Calculated properties

* bare buckled-dimer Ge(100), p(2×2) cell, following sulfur adsorption to 3.1 × 10¹⁴ cm⁻², reaction 1/2 S2(g) → S(surface), 1.28 nm² cell: RPBE//r2SCAN+rVV10 (remark: r2SCAN+rVV10 missed its lab check on metals; a rebuilt layer, which a real surface needn't reach) mean differential reaction energy over the range from zero to this coverage -1.32 eV, mean reaction energy between 1.6 nm⁻² and this coverage -1.18 eV